First-principles data

RPBE ΔSCF on r2SCAN+rVV10 geometries gives a surface Mo atom (bonded to O and 10 Mo, and to Cl of the adsorbate; 1.1 Å below the adsorbate-free surface's top heavy atom; one of 4 alike) beside reacted WCl5 (split into Cl4W (on Mo and O) and Cl (on Mo)) on 0.5 ML O(3-fold hollow)/Mo(110)-(2×1) (coverage 0.89 × 10¹⁴ cm⁻²) (remark: its lab check passed, but had no case like this; other products may be lower) a core-level Mo 3d5/2 binding energy (from the Fermi level, calibrated to one measured line) of 228.04 eV and a core-level Mo 3d5/2 binding-energy shift (relative to the substrate's own line) of 0.15 eV.